{"formula": "low-density a-InGaZnO4 (ρ = 5.53 g/cm³)", "case": "O atom (bonded to 1 In, 1 Ga and 2 Zn; 3.28 Å from the defect) at interstitial H (charge -1; as a hydroxyl; nearest metals Zn at 2.5 Å, Zn at 2.5 Å, In at 2.6 Å, Ga at 2.7 Å and Ga at 2.9 Å)", "xc": "HSE06 on r2SCAN geometries", "remark": "such values missed their lab check; a learned potential made the glass; metals trap two of the electrons, and in HSE06 such forms are almost never as stable as charge +1", "¹⁷O quadrupolar coupling constant C_Q [MHz]": -3.53}
{"formula": "amorphous SiO2 with 4.1 OH per 100 Å² of surface", "case": "isopropoxodimethylaluminium adsorbed on a full inhibitor layer of bis(dimethylamino)dimethylsilane (bound by SiMe2(NMe2)2 + H* → SiC4H12N* + C2H7N; 2.1 per nm²), 1.45 nm² supercell, gas pressure 10 Pa", "xc": "transition-state theory on HSE06-D3(BJ)//r2SCAN+rVV10", "remark": "not checked against measurements; one patch of a glass that a learned potential made; the slab has a lower form; with estimated vibrations", "base-10 logarithm of the equilibrium fractional coverage of the intact adsorbate at 250 °C, without reactions": -4.0}